Calculated properties

H_i in amorphous SnO$_{2}$, sample-averaged / HSE06 + transition-state theory with r2SCAN prefactors (remark: a learned potential made the glass; the activation energy is too high, to judge by measurements on In-Ga-Zn oxides) / base-10 logarithm of the defect diffusivity in cm²/s at 100 °C, Fermi energy at the conduction band edge, with trapping at charge -1 -18.6 / base-10 logarithm of the defect diffusivity in cm²/s at 200 °C, Fermi energy at the conduction band edge, with trapping at charge -1 -15.0 / base-10 logarithm of the defect diffusivity in cm²/s at 300 °C, Fermi energy at the conduction band edge, with trapping at charge -1 -12.7 / base-10 logarithm of the defect diffusivity in cm²/s at 400 °C, Fermi energy at the conduction band edge, with trapping at charge -1 -11.1
interstitial H in amorphous In2O3 (in cells of 150 atoms), 150-atom sample no. 4 / HSE06 (relaxed in HSE06) + transition-state theory with r2SCAN prefactors (remark: a learned potential made the glass; the activation energy is too high, to judge by measurements on In-Ga-Zn oxides) / lg(D / cm² s⁻¹) at 100 °C for q = +1 -17.3 / lg(D / cm² s⁻¹) at 200 °C for q = +1 -13.8 / lg(D / cm² s⁻¹) at 300 °C for q = +1 -11.7 / lg(D / cm² s⁻¹) at 400 °C for q = +1 -10.2
oxygen vacancy in amorphous InGaZnO$_{4}$ (cooling rate 270 K/ps), 168-atom supercell, sample 8 / DD-PBE0 + transition-state theory with r2SCAN prefactors (remark: a learned potential made the glass; not checked against measurements; corrected for the glass's own relaxation) / base-10 logarithm of the defect diffusivity in cm²/s at 100 °C, Fermi energy at the conduction band edge, with trapping at charge 0 -27.8 / base-10 logarithm of the defect diffusivity in cm²/s at 200 °C, Fermi energy at the conduction band edge, with trapping at charge 0 -22.1 / base-10 logarithm of the defect diffusivity in cm²/s at 300 °C, Fermi energy at the conduction band edge, with trapping at charge 0 -18.4 / base-10 logarithm of the defect diffusivity in cm²/s at 400 °C, Fermi energy at the conduction band edge, with trapping at charge 0 -15.8
interstitial H in amorphous In-Sn-Zn oxide (In:Sn:Zn = 3:1:2), 145-atom sample no. 5 / HISS + transition-state theory with r2SCAN prefactors (remark: a learned potential made the glass; the activation energy is too high, to judge by measurements on In-Ga-Zn oxides) / lg(D / cm² s⁻¹) at 100 °C for q = +1 -19.2 / lg(D / cm² s⁻¹) at 200 °C for q = +1 -15.2 / lg(D / cm² s⁻¹) at 300 °C for q = +1 -12.7 / lg(D / cm² s⁻¹) at 400 °C for q = +1 -11.1
oxygen vacancy (V_O) in amorphous indium zinc oxide with In:Zn = 1:3, 153-atom supercell, sample 1 / HSE06 (relaxed in HSE06) + transition-state theory with r2SCAN prefactors (remark: a learned potential made the glass; not checked against measurements; corrected for the glass's own relaxation) / lg(D / cm² s⁻¹) at 100 °C for q = +2 -20.8 / lg(D / cm² s⁻¹) at 200 °C for q = +2 -16.6 / lg(D / cm² s⁻¹) at 300 °C for q = +2 -13.9 / lg(D / cm² s⁻¹) at 400 °C for q = +2 -12.1
H interstitial in 5:1:3 (In:Ga:Zn) amorphous In-Ga-Zn oxide, sample-averaged / HISS + transition-state theory with r2SCAN prefactors (remark: a learned potential made the glass; the activation energy is too high, to judge by measurements) / lg(D / cm² s⁻¹) at 100 °C for q = +1 -20.0 / lg(D / cm² s⁻¹) at 200 °C for q = +1 -16.0 / lg(D / cm² s⁻¹) at 300 °C for q = +1 -13.4 / lg(D / cm² s⁻¹) at 400 °C for q = +1 -11.6
H interstitial in 1:1:1 (In:Sn:Zn) amorphous In-Sn-Zn oxide, 150-atom supercell, sample 2 / DD-PBE0 + transition-state theory with r2SCAN prefactors (remark: a learned potential made the glass; the activation energy is too high, to judge by measurements on In-Ga-Zn oxides) / lg(D / cm² s⁻¹) at 100 °C for q = +1 -20.1 / lg(D / cm² s⁻¹) at 200 °C for q = +1 -16.4 / lg(D / cm² s⁻¹) at 300 °C for q = +1 -14.0 / lg(D / cm² s⁻¹) at 400 °C for q = +1 -12.3
H interstitial in 3:1:2 (In:Hf:Zn) amorphous In-Hf-Zn oxide, 145-atom supercell, sample 3 / DD-PBE0 + transition-state theory with r2SCAN prefactors (remark: a learned potential made the glass; the activation energy is too high, to judge by measurements on In-Ga-Zn oxides) / base-10 logarithm of the defect diffusivity in cm²/s at 100 °C, Fermi energy at the conduction band edge, with trapping at charge -1 -18.6 / base-10 logarithm of the defect diffusivity in cm²/s at 200 °C, Fermi energy at the conduction band edge, with trapping at charge -1 -15.0 / base-10 logarithm of the defect diffusivity in cm²/s at 300 °C, Fermi energy at the conduction band edge, with trapping at charge -1 -12.7 / base-10 logarithm of the defect diffusivity in cm²/s at 400 °C, Fermi energy at the conduction band edge, with trapping at charge -1 -11.1